First-principles data

ωB97M-V//ωB97X-D3(BJ) gives the gas-phase dissociation Y(vinyl)Cl2⁺ (rearranged) → Y(vinyl)Cl⁺ + Cl (remark: not checked against measurements) an E_diss at 0 K of 2.59 eV.

ωB97M-V//ωB97X-D3(BJ) predicts that the gas-phase dissociation TiMeCl3⁺ → TiMeCl2⁺ + Cl (remark: not checked against measurements) has an E_diss at 0 K of 2.47 eV.

ωB97M-V//ωB97X-D3(BJ) gives the gas-phase dissociation C2F5CN⁻ (much stretched) → CF2CF2CN⁻ + F (parent molecule: pentafluoropropionitrile) (remark: not checked against measurements) an E_diss at 0 K of 3.40 eV.

ωB97M-V//ωB97X-D3(BJ) gives the gas-phase dissociation Zn(nBu)⁻ → Zn + nBu⁻ (remark: not checked against measurements) an E_diss at 0 K of 1.27 eV.

ωB97M-V//ωB97X-D3(BJ) predicts that the gas-phase dissociation MoCl3(PMe3)⁺ → MoCl3 + PMe3⁺ (remark: not checked against measurements) has an E_diss at 0 K of 2.57 eV.

ωB97M-V//ωB97X-D3(BJ) predicts that the gas-phase dissociation SnH2(OH)2⁻ → SnH(OH)2⁻ + H (remark: not checked against measurements) has an E_diss at 0 K of 0.88 eV.

ωB97M-V//ωB97X-D3(BJ) predicts that the unimolecular decomposition of the isolated MnI(CO)2 cation to MnI(CO) + CO⁺ (remark: not checked against measurements) has an E_diss at 0 K of 7.94 eV.

ωB97M-V//ωB97X-D3(BJ) gives the gas-phase dissociation SbH(NHMe)2⁻ → SbH(NHMe)⁻ + NHMe (remark: not checked against measurements; the ion is at best metastable) an E_diss at 0 K of 1.05 eV.

ωB97M-V//ωB97X-D3(BJ) gives IrF2⁺ formation via neutral loss of OH from IrF2(OH)⁺ in the gas phase (remark: not checked against measurements) an E_diss at 0 K of 3.25 eV.

ωB97M-V//ωB97X-D3(BJ) gives the gas-phase dissociation Mo(CO)⁺ → Mo⁺ + CO (remark: not checked against measurements) an E_diss at 0 K of 1.06 eV.

ωB97M-V//ωB97X-D3(BJ) gives the gas-phase dissociation Ta(NtBu)(NEt2)2⁻ → Ta(NtBu)(NEt2) + NEt2⁻ (remark: not checked against measurements) an E_diss at 0 K of 3.80 eV.

ωB97M-V//ωB97X-D3(BJ) predicts that the MoF3 + H⁺ dissociation channel of isolated MoHF3⁺ (remark: not checked against measurements) has an E_diss at 0 K of 6.33 eV.